DFT results

DFT-r2SCAN gives VCuAl$_{2}$ (P4/mmm, tetragonal) a spin polarisation of the current, negative for the minority spin of 0.00 %, a lowest plasma frequency of any direction of 3.00 eV, a highest plasma frequency of any direction of 4.11 eV, a resistivity times mean free path of 19.6 10⁻¹⁶ Ω m², a resistivity times mean free path, along the best axis of 14.2 10⁻¹⁶ Ω m² and a resistivity times mean free path, along the worst axis of 24.1 10⁻¹⁶ Ω m².

DFT-r2SCAN predicts that β-NiZn (Pm$\bar{3}$m, cubic) has a spin polarisation of the current, negative for the minority spin of 39 %, a lowest plasma frequency of any direction of 6.49 eV, a highest plasma frequency of any direction of 6.49 eV, a resistivity times mean free path of 9.0 10⁻¹⁶ Ω m², a resistivity times mean free path, along the best axis of 9.0 10⁻¹⁶ Ω m² and a resistivity times mean free path, along the worst axis of 9.0 10⁻¹⁶ Ω m².